Computed values

Compound & Symmetry & System & Theory & Result & experiment \\
\hline
PdIrGe & P63/mmc & - & PBEsol & cell parameter a 4.228 Å; lattice parameter c 5.543 Å; D_calc 14.37 g/cm³; mean NN distance 2.551 Å; shortest Pd–neighbor distance in the first coordination shell 2.441 Å; maximum distance from Pd to its first-shell neighbors 2.441 Å & - \\
ZnHgSSe & #160 & -1% biaxial strain parallel to (0001) & PBEsol & cell parameter a 4.028 Å; lattice parameter c 20.13 Å; D_calc 6.639 g/cm³; mean NN distance 2.397 Å; shortest Hg–neighbor distance in the first coordination shell 2.530 Å; maximum distance from Hg to its first-shell neighbors 2.623 Å & - \\
Pt3Ni3Al2 & #47 & - & PBE & cell parameter a 3.641 Å; unit-cell parameter b 3.838 Å; lattice parameter c 7.594 Å; D_calc 12.76 g/cm³; mean NN distance 2.584 Å; shortest Al–neighbor distance in the first coordination shell 2.567 Å & - \\
HfV2Si2 & #57 & - & PBE & cell parameter a 7.646 Å; unit-cell parameter b 7.666 Å; lattice parameter c 5.106 Å & - \\
ferroelectric orthorhombic hafnia & - & -0.75% biaxial strain parallel to (001) & PBEsol & cell parameter a 5.191 Å; unit-cell parameter b 4.988 Å; lattice parameter c 5.072 Å; D_calc 10.64 g/cm³; mean NN distance 2.062 Å; shortest O–neighbor distance in the first coordination shell 2.033 Å & unstrained HfO2 (phase not stated): density = 10.2 g/cm³ \\
Ba2TiSnO6 & P4/mmm & -1.2% uniaxial strain along [001] & PBE & cell parameter a 4.123 Å; lattice parameter c 8.084 Å; D_calc 6.493 g/cm³; mean NN distance 2.185 Å; shortest O–neighbor distance in the first coordination shell 1.949 Å; maximum distance from O to its first-shell neighbors 2.092 Å & - \\
TaNbP2 & #44 & uniaxially strained by +1% along [100] & PBE & cell parameter a 3.366 Å; unit-cell parameter b 3.333 Å; lattice parameter c 11.41 Å; D_calc 8.711 g/cm³; mean NN distance 2.540 Å; shortest Nb–neighbor distance in the first coordination shell 2.543 Å & - \\
S (sulphur) & #154 & under an applied pressure of 1 GPa & PBE+D3(BJ) & cell parameter a 4.139 Å; lattice parameter c 4.438 Å; D_calc 2.426 g/cm³; mean NN distance 2.088 Å; average distance from the S site to its 6 nearest neighbors 2.900 Å & S (octahedral (orthorhombic), Fddd) at ambient pressure: density = 2.07 g/cm³ (273 K) \\
CdZn3Te4 & #8 & -0.75% biaxial strain parallel to (001) & PBEsol & cell parameter a 14.37 Å; unit-cell parameter b 4.326 Å; lattice parameter c 7.618 Å; D_calc 5.822 g/cm³; mean NN distance 2.638 Å; shortest Cd–neighbor distance in the first coordination shell 2.770 Å & - \\
NiSiAs & #216 & - & LDA & cell parameter a 5.593 Å; D_calc 6.138 g/cm³; mean NN distance 2.422 Å & - \\
LaAgO2 & #166 & under an applied pressure of 2.5 GPa & PBEsol & cell parameter a 3.761 Å; lattice parameter c 18.09 Å; D_calc 6.265 g/cm³; mean NN distance 2.101 Å; shortest O–neighbor distance in the first coordination shell 2.002 Å; maximum distance from O to its first-shell neighbors 2.002 Å & - \\
ilmenite TiFeO3 & R-3 & +1% uniaxial strain along [0001] & PBEsol & cell parameter a 5.011 Å; lattice parameter c 14.01 Å; D_calc 4.963 g/cm³; mean NN distance 1.922 Å; shortest O–neighbor distance in the first coordination shell 1.895 Å; maximum distance from O to its first-shell neighbors 2.126 Å & unstrained TiFeO3 (ilmenite, R-3): a = 5.088, c = 14.18 Å (298 K, neutron diffraction), density = 4.79 g/cm³ (298 K, X-ray density) \\
In2PAs & #156 & - & LDA & cell parameter a 4.185 Å; lattice parameter c 6.883 Å; D_calc 5.337 g/cm³; mean NN distance 2.551 Å & - \\
α-titanium & - & - & LDA & cell parameter a 2.864 Å; lattice parameter c 4.527 Å; D_calc 4.944 g/cm³; mean NN distance 2.803 Å; shortest Ti–neighbor distance in the first coordination shell 2.803 Å; maximum distance from Ti to its first-shell neighbors 2.864 Å & a = 2.95, c = 4.72 Å, density = 4.5 g/cm³ (α, hexagonal) \\
SrCoAsO5 & C2 & - & PBE+U & cell parameter a 12.74 Å; unit-cell parameter b 7.465 Å; lattice parameter c 7.399 Å; interaxial angle β in the conventional cell 90.10 degrees & - \\
NbW6MoPt4 & #6 & +1% biaxial strain parallel to (010) & PBEsol & cell parameter a 4.787 Å; unit-cell parameter b 4.441 Å; lattice parameter c 8.893 Å; D_calc 18.20 g/cm³; mean NN distance 2.693 Å; shortest Pt–neighbor distance in the first coordination shell 2.655 Å & - \\